{"compound": "tetragonal Rb2VCl4Br2", "space_group": "I4/mmm, #139", "system": "strontium replacing rubidium, 1 in 8", "method": "DFT-r2SCAN", "remark": "doubtful: the cells may be in different spin or electronic states, so their differences needn't come from the stated change", "change in volume per atom [%]": 0.464}
{"compound": "RuCo2Ni2Al5", "space_group": "Cm", "system": "(11-20) surface, 8.1 Å film", "method": "DFT-HSE06", "magnetic moment [μB/atom]": 0.3}
{"compound": "Ta2Nb2CN3", "space_group": "P-3m1", "system": "(11-20) surface, 6.1 Å film", "method": "HSE12", "calculated band gap [eV]": 0.0}
{"compound": "triclinic MgGaAlSe2STe", "space_group": "P1, #1", "method": "DFT-HSE06", "mean distance from S to its 3 nearest neighbours [Å]": 2.350}